Calculated properties

PBE predicts that Zn2SnSiO6 (space group R3) (+1% biaxial strain in the (0001) plane) has a volume of 11 Å³ per atom.